First-principles data

When VMo4 in R-3m is calculated with r2SCAN, the density of states within about 0.4 eV of the Fermi energy is 0.524 states/eV per atom.

When silicon replacing gallium (next to 1 Fe and 10 Ga) in MnFeGa12 in Amm2 (1 in 24) is calculated with PBEsol (remark: doubtful: the cells may differ in a second way, such as a distortion that only some of them made, so their differences needn't come from the stated change), the density of states within about 0.4 eV of the Fermi energy is 0.373 states/eV per atom.